[hybrid DFT (HSE06)] Sn3Si6C (Imm2): calculated bandgap = 0.0 eV
[MACE-MPA-0+D3(BJ) (machine-learned potential)] 4H-tin disulfide (P63mc, no. 186), uniaxial strain ε = -1% along [11-20]: elastic strain energy = 0.874 meV atom⁻¹, uniaxial stress σ (positive in tension) = -1.271 GPa
[r2SCAN+D3(BJ)] C14H4Br10 (P-1), at 2 GPa: conduction-band effective mass = 0.64 m0
[MS-B86bl] Gd2PtAl4Si2 (I4/mmm, no. 139): magnetization M = 1.6 μB per atom
[rVV10] Co2NiGa3 (P4/mmm, no. 123), ε_biax = -0.5% in the (001) plane: density of states N(E) averaged over approximately EF ± 0.2 eV = 0.490 states/eV per atom
[DFT (LDA)] D022 TaPd3 (I4/mmm, no. 139), external pressure of 10 GPa: density of states N(E) averaged over approximately EF ± 0.2 eV = 0.357 states/eV per atom, average vF = 5.369 10⁵ m/s
[MGGAC] FeCo4Al5 (P4/mmm, no. 123): density of states N(E) averaged over approximately EF ± 0.2 eV = 0.349 states/eV per atom, spin polarization near the Fermi level = -20.86 %, maximum local spin moment = 1.565 μ_B
[DFT (r2SCAN)] calcium carbide (P-1, no. 2), initialized in form 2 of P-1 (remark: doubtful: it includes the strain energy of another functional's geometry): structural energy difference relative to the I4/mmm form = 3.79 meV atom⁻¹